NaCdAs (No. 62) by r²SCAN+rVV10, averaged at 300 K => mean hole effective mass m<sub>h</sub>* 0.63 m_0
NbSe2Cl2 (C2/m) by r²SCAN, averaged at 300 K => mean hole effective mass m<sub>h</sub>* 1.70 m_0
bismuth sulfoiodide (No. 156) by r²SCAN+D4, averaged at 300 K => mean hole effective mass m<sub>h</sub>* 1.07 m_0
ZnGe4S5 (P3m1) by r²SCAN+rVV10, without spin-orbit coupling, averaged at 300 K => mean hole effective mass m<sub>h</sub>* 0.64 m_0
O3-type sodium chromium disulfide by r²SCAN, averaged at 300 K => mean hole effective mass m<sub>h</sub>* 4.41 m_0
Na2GeTeO6 (R3) by a calculation of effective masses (r²SCAN on HSE06's structure, without spin-orbit coupling) => mean hole effective mass m<sub>h</sub>* 17.09 m_0, electron density-of-states effective mass 0.46 m_0, electron effective mass in the lightest direction 0.40 m_0, electron effective mass in the heaviest direction 0.66 m_0, vertical energy gap from the conduction band edge to the next band up 3.32 eV, valence-band DOS effective mass 28.28 m_0
MnNbO<sub>4</sub> (No. 109) by r²SCAN+rVV10, averaged at 300 K => mean hole effective mass m<sub>h</sub>* 4.08 m_0
Li8SnO6 (R-3) by r²SCAN, averaged at 300 K => mean hole effective mass m<sub>h</sub>* 3.05 m_0
indium sulfide bromide (No. 59) by r²SCAN, averaged at 300 K => mean hole effective mass m<sub>h</sub>* 1.03 m_0
ordered BiSI<sub>0.5</sub>Br<sub>0.5</sub> (No. 25) by a calculation of effective masses (r²SCAN on HSE06+D3's structure, without spin-orbit coupling) => mean hole effective mass m<sub>h</sub>* 0.73 m_0, electron density-of-states effective mass 0.87 m_0, electron effective mass in the lightest direction 0.08 m_0, electron effective mass in the heaviest direction 1.83 m_0, vertical energy gap from the conduction band edge to the next band up 0.01 eV, valence-band DOS effective mass 1.76 m_0
scheelite-type SrMoO4 (I41/a) by r²SCAN, averaged at 300 K => mean hole effective mass m<sub>h</sub>* 3.55 m_0
ZnGeAsP (No. 3) by a calculation of effective masses (r²SCAN on HSE06's structure, without spin-orbit coupling) => mean hole effective mass m<sub>h</sub>* 0.33 m_0, electron density-of-states effective mass 0.25 m_0, electron effective mass in the lightest direction 0.13 m_0, electron effective mass in the heaviest direction 0.27 m_0, vertical energy gap from the conduction band edge to the next band up 0.75 eV, valence-band DOS effective mass 0.40 m_0
ordered Mg<sub>0.5</sub>Zn<sub>0.5</sub>O (No. 166) by r²SCAN, averaged at 300 K => mean hole effective mass m<sub>h</sub>* 2.16 m_0
NaYSe<sub>2</sub> (No. 166) by r²SCAN+rVV10, averaged at 300 K => mean hole effective mass m<sub>h</sub>* 0.82 m_0
Pb<sub>5</sub>Bi<sub>2</sub>S<sub>8</sub> (No. 164) by r²SCAN+rVV10, averaged at 300 K => mean hole effective mass m<sub>h</sub>* 0.65 m_0
LuSeCl (No. 59) by r²SCAN+rVV10, averaged at 300 K => mean hole effective mass m<sub>h</sub>* 0.64 m_0
trigonal silver magnesium scandium bromide AgMgScBr6 (P312) by r²SCAN, averaged at 300 K => mean hole effective mass m<sub>h</sub>* 1.65 m_0
AcGaO<sub>3</sub> (No. 63) by a calculation of effective masses (r²SCAN on HSE06's structure, without spin-orbit coupling) => mean hole effective mass m<sub>h</sub>* 2.09 m_0, electron density-of-states effective mass 0.47 m_0, electron effective mass in the lightest direction 0.37 m_0, electron effective mass in the heaviest direction 0.65 m_0, vertical energy gap from the conduction band edge to the next band up 2.24 eV, valence-band DOS effective mass 11.20 m_0
TlAgSe (No. 62) by a calculation of effective masses (r²SCAN on HSE06's structure, without spin-orbit coupling) => mean hole effective mass m<sub>h</sub>* 0.64 m_0, electron density-of-states effective mass 0.47 m_0, electron effective mass in the lightest direction 0.16 m_0, electron effective mass in the heaviest direction 0.44 m_0, vertical energy gap from the conduction band edge to the next band up 0.75 eV, valence-band DOS effective mass 1.55 m_0
α-beryllium iodide (No. 72) by r²SCAN+rVV10, averaged at 300 K => mean hole effective mass m<sub>h</sub>* 1.96 m_0
orthorhombic lithium gold nitride Li10AuN3 (Pmmm) by r²SCAN+rVV10, averaged at 300 K => mean hole effective mass m<sub>h</sub>* 1.24 m_0
Ag2SeO3 (P31m) by r²SCAN, averaged at 300 K => mean hole effective mass m<sub>h</sub>* 1.33 m_0
Cu<sub>2</sub>ZrBr<sub>6</sub> (No. 148) by r²SCAN+D4, averaged at 300 K => mean hole effective mass m<sub>h</sub>* 2.46 m_0
stannite-type copper zinc silicon selenide by r²SCAN, averaged at 300 K => mean hole effective mass m<sub>h</sub>* 0.72 m_0
NbTe<sub>4</sub>I (No. 12) by r²SCAN+D4, averaged at 300 K => mean hole effective mass m<sub>h</sub>* 0.56 m_0
SrP<sub>2</sub> (No. 14) by r²SCAN, averaged at 300 K => mean hole effective mass m<sub>h</sub>* 0.89 m_0
cesium silver antimony chloride double perovskite (No. 225) by r²SCAN+rVV10, averaged at 300 K => mean hole effective mass m<sub>h</sub>* 0.42 m_0
2H-molybdenum ditelluride (No. 194) by r²SCAN, averaged at 300 K => mean hole effective mass m<sub>h</sub>* 1.26 m_0
BaSrHfSnO<sub>6</sub> (No. 216) by a calculation of effective masses (r²SCAN on HSE06's structure, without spin-orbit coupling) => mean hole effective mass m<sub>h</sub>* 1.98 m_0, electron density-of-states effective mass 0.37 m_0, electron effective mass in the lightest direction 0.38 m_0, electron effective mass in the heaviest direction 0.38 m_0, vertical energy gap from the conduction band edge to the next band up 0.66 eV, valence-band DOS effective mass 6.16 m_0
AuI (Cmme) by r²SCAN+rVV10, averaged at 300 K => mean hole effective mass m<sub>h</sub>* 0.42 m_0
RbNaP<sub>3</sub> (No. 69) by r²SCAN, averaged at 300 K => mean hole effective mass m<sub>h</sub>* 0.618 m_0
MgMoTe<sub>2</sub>Br<sub>2</sub> (No. 156) by r²SCAN, averaged at 300 K => mean hole effective mass m<sub>h</sub>* 1.06 m_0